Simulation summary

formula	method	remark	effective work function [eV]
SnTa/HfSiO₄	r2SCAN	a learned potential made the glass; this method failed a lab check: effective work function on HfO₂	4.68
Mg/HfSiO₄	r2SCAN	a learned potential made the glass; this method failed a lab check: effective work function on HfO₂	3.62